{"compound": "O5 Sr1 Tl1 V1", "space_group": "No. 15", "method": "DFT (r2SCAN)", "volumetric mass density [g/cc]": 5.95, "cohesion energy [eV/atom]": 5.16}
{"compound": "B1 Ga1 Mg2", "space_group": "No. 164", "method": "DFT (r2SCAN)", "volumetric mass density [g/cc]": 3.40, "formation energy with respect to competing phases [meV/atom]": 75, "cohesion energy [eV/atom]": 3.21, "Fermi-level density of states [per eV per atom]": 0.31}